Simulation summary

crystal	symmetry	system	method	remark	result
CsPN$_{2}$	Fd$\bar{3}$m, cubic	-	DFT (r2SCAN)	-	electron effective mass 0.39 m_e
RbCa2TaO5	Immm	-	SevenNet-l3i5 (machine-learned potential)	-	volume 15 Å³/atom
Al$_2$GaInSb$_4$	#111	-	DFT (LDA)	-	formation energy -0.1 eV/atom
SrMn2Bi2	P-3m1	on the lattice of CaMn2Bi2	SevenNet-0 (machine-learned potential)	-	lowest optical phonon at the zone centre (negative if imaginary) 29.07 cm⁻¹
Cu2Al3	P-3m1	+2% uniaxial strain along [11-20], other dimensions held	DFT-PBEsol	-	lowest optical phonon at the zone centre (negative if imaginary) 111.0 cm⁻¹
AuBiS$_{2}$	R$\bar{3}$m, rhombohedral	under biaxial strain of -1.5% in the (0001) plane	N12	-	volume 28 Å³/atom
Hf3CN2	P-3m1	-	PET-OMAD-S (machine-learned potential)	-	elastic constant C44 193.8 GPa; Poisson's ratio (Hill average) 0.231; longitudinal speed of sound in a polycrystal 5.880 km/s; transverse speed of sound in a polycrystal 3.477 km/s; elastic Debye temperature 505.5 K
ScIn2N3	P3m1	-	DFT-PBEsol	-	shear modulus (Hill average) 48.24 GPa; Young's modulus (Hill average) 129.8 GPa; elastic constant C11 228.8 GPa; elastic constant C12 109.6 GPa; elastic constant C13 86.98 GPa
WRu$_{3}$	Pm$\bar{3}$m, cubic	-	r2SCAN+SOC	-	computed band gap 0.0 eV
ZnSc$_{2}$ZrN$_{4}$	I$\bar{4}$, tetragonal	-	DFT-PBEsol	-	volume 14 Å³/atom
MgGe$_{2}$O$_{5}$	Cmcm, orthorhombic	-	DFT (r2SCAN)	-	electron effective mass 0.32 m_e
B$_{4}$N$_{2}$PAs	P3m1, trigonal	-	PET-OMat-S (machine-learned potential)	without LO-TO splitting	highest zone-center phonon 995 cm-1